DFT results

r2SCAN+rVV10 predicts that F-substituted, OH-terminated amorphous Al2O3 (rearranged, 0.9 OH nm⁻² replaced) (1.11 nm² cell) (remark: one patch of a glass that a learned potential made) has a q_Al from Bader analysis before modification, averaged over surface Al that will bond to 1 added F of 2.57 e, a post-modification mean Bader charge of surface Al bound to 1 added F of 2.58 e, an average initial length of the Al–O back bonds left unbroken by the modification, for surface Al atoms that bond to 1 added F of 1.824 angstrom and a mean Al–O back-bond length after modification, intact back bonds of surface Al bonded to 1 added F of 1.818 angstrom.

r2SCAN with semicore states gives an In atom (bonded to 6 O at 2.10 to 2.31 Å) in amorphous InGaZnO4 of low density (4.75 g/cm³) (defect-free, quenched sample 6) (remark: such values missed their lab check, which had only other elements; a learned potential made the glass) a QCC C_Q for In-115 of -236 MHz.

r2SCAN-D4//ωB97X-D3(BJ) predicts that gaseous AlFBr (name: bromofluoroaluminium) has an adiabatic ionization energy of 8.17 eV.

detailed balance with unit sticking on rev-vdW-DF2 gives H2O adsorbed on Mo(111) (remark: this method missed its lab check on binding energies) a log10(k_d/s⁻¹) for desorption at 200 °C of 7.4, a log10(k_d/s⁻¹) for desorption at 300 °C of 8.7 and a log10(k_d/s⁻¹) for desorption at 400 °C of 9.5.

HSE06 on r2SCAN geometries predicts that an H atom (of a hydroxyl; nearest O at 0.991 and 1.77 Å; its O has Zn at 1.92 Å (which has 4 O), In at 2.28 Å (6 O), In at 2.33 Å (5 O)) at interstitial H (charge -1; as a hydroxyl; nearest metals Zn at 2.4 Å, Zn at 2.5 Å, In at 2.6 Å, In at 2.8 Å and In at 3.0 Å) in amorphous In-Ga-Zn oxide (In:Ga:Zn = 2:1:1) (remark: such values missed their lab check, which had only other elements; a learned potential made the glass; metals trap two of the electrons, and in HSE06 such forms are almost never as stable as charge +1) has a C_Q(²H) of 0.217 MHz and a quadrupole asymmetry parameter η of 0.04.

r2SCAN molecular dynamics predicts that the recoil ejection of F from the surface of initially bare TiN(100), then modified (N replaced by 3 F: 2.8 per nm²) (kick along the outward normal to the F atom, which has 2 F-Ti bonds to the surface and is outermost, 0.71 nm² cell at 0 K) (remark: not checked against measurements; the fragment may still share charge with the slab where its flight was stopped; from the kinematics of one elastic head-on hit from behind, so not a sputtering threshold) has a kinematic minimum of the He ion energy for producing the threshold recoil of 16.2 eV, a kinematic minimum of the Ne ion energy for producing the threshold recoil of 9.35 eV, a kinematic minimum of the Ar ion energy for producing the threshold recoil of 10.7 eV, a kinematic minimum of the Kr ion energy for producing the threshold recoil of 15.5 eV, a kinematic minimum of the Xe ion energy for producing the threshold recoil of 21.1 eV and a minimum electron kinetic energy needed to reach the recoil threshold of 75.3 keV.

PBE0-D3(BJ) gives the gas-phase reaction SnH3(NHMe) → SnH4 + HN=CH2 (remark: not checked against measurements) an enthalpy of activation, ΔH‡, at T = 298 K for one step of 261.9 kJ/mol and a single-step entropy of activation, ΔS‡, at 298 K and 1 bar of -14 J/(mol K).

CCSD(T)//ωB97X-D3(BJ) predicts that dissociative electron attachment to gas-phase LaH producing La⁻ and H (remark: not checked against measurements; an atom's spin-orbit lowering may be too small) has a thermochemical threshold at 0 K of 2.22 eV.

r2SCAN+rVV10 predicts that vacancy-compensated Pr-doped Pca2₁ ZrO2, Pr on 6.25% of cation sites and vacancies on 1.56% of O sites (stress-free, one quasi-random Zr30Pr2O63 cell) has a cell volume normalised by the number of cation sites of 34.49 Å³ and an average anion off-centring along the polar direction, relative to the fluorite sites of 0.275 angstrom.

r2SCAN+rVV10 predicts that Ta on W's site beside O on Se's site in free-standing monolayer 2H-WSe2 (remark: depends on the cell's size; such values missed their lab check) has an E(1+/0) - E_VBM of -0.29 eV, an E_CBM - E(1+/0) of 1.99 eV and an ε(+1/0) − E_vac of -5.64 eV.

ωB97M-V//ωB97X-D3(BJ) predicts that removal of one neutral bromine atom from gaseous CoOBr2⁻ to leave CoOBr⁻ (remark: not checked against measurements; unsure, as CCSD(T) disagrees; the double hybrid and the other functionals disagree) has an E_diss at 0 K of 2.78 eV.

ωB97M-V//ωB97X-D3(BJ) gives the gas-phase dissociation Si2⁺ → Si⁺ + Si (parent molecule: disilicon) (remark: not checked against measurements) an E_diss at 0 K of 3.41 eV.